Simulation summary

DFT-r2SCAN gives an H atom (neighbours Ga at 1.60 Å (which has 3 O), Zn at 2.05 Å (4 O); nearest O at 2.78 and 2.83 Å) at interstitial H (charge -1; as H on metal; nearest metals Ga at 1.6 Å, Zn at 2.1 Å, Ga at 3.2 Å, Zn at 3.4 Å and In at 3.7 Å) in low-density a-InGaZnO₄ model with ρ = 4.75 g·cm⁻³ (remark: such values missed their lab check, which had only other elements; a learned potential made the glass; usually not the lowest form at this charge) a quadrupole coupling C_Q of ²H of 0.065 MHz and a field-gradient asymmetry η of 0.22.